Formula & Symmetry & Case & Functional & Remark & Result \\
\hline
Ti47ReGe48 & Pm & - & DFT-r2SCAN & - & E_f -0.6 eV per atom \\
Mg4CdTe5 & I-4 & - & r2SCAN+rVV10 & - & mass density 4.19 g/cc; energy relative to competing phases 2 meV atom⁻¹; atomization energy per atom 3.04 eV per atom \\
CsZr2N3 & P6_3/mmc & - & DFT-r2SCAN & - & shear modulus G 71.9 GPa; Young's modulus E 183 GPa \\
Cs3SiB11H2 & C2/m & - & r2SCAN+rVV10 & - & mass density 3.76 g/cc; energy relative to competing phases 24 meV atom⁻¹; atomization energy per atom 4.95 eV per atom \\
HoPaO4 & P4/mmm & - & DFT-r2SCAN & 4f levels left out & calculated Eg (direct) 3.07 eV \\
LuIr4B4 & P4_2/nmc & (001) facet & DFT-r2SCAN & on the Lu side of (001), nearest to Ir and Lu & r2SCAN final-state (FS) energy of CH4 split into neighbouring adsorbates 0.13 eV \\
Ni13Ir8B8 & Fm-3m & (111) facet, slab: large & DFT-r2SCAN & - & r2SCAN-calculated adsorption energy E_ads for H2O -0.61 eV; r2SCAN-calculated adsorption energy E_ads for NH3 -1.03 eV; r2SCAN adsorption energy difference (H2O minus NH3) 0.42 eV \\
KVN2 & Cmce & (010) facet & HSE06, as a correction to r2SCAN+rVV10 & - & HSE06 ionization potential 3.68 eV; electron affinity χ of the lowest-energy surface calculated with HSE06 1.54 eV \\
Dy4Cu6S9 & P-3m1 & - & DFT-r2SCAN & 4f moments left out & magnetic moment 0.0 Bohr magnetons per atom \\
Lu2TiO5 & Cmcm & - & DFT-r2SCAN & - & elongation of the Wulff shape 1.03; flatness of the equilibrium crystal habit 1.38; percentage of total facet area from the dominant form in the equilibrium morphology 50 %; weighted surface energy γ̄ (Wulff shape) 0.94 J/m^2; formation energy at a particle size of 5 nm -3.519 eV per atom; equilibrium morphology sphericity 0.86 \\
Ni2Pd4Cu3In3 & I4/mmm & (116) facet, non-spin-polarized & DFT-r2SCAN & - & surface energy γ 1.3 J/m^2 \\
SrAg2GeS4 & P3221 & - & the study of doping limits (r2SCAN, against HSE06's band edges) & - & Fermi-level limit for hole doping, measured upward from the top of the valence band -0.34 eV \\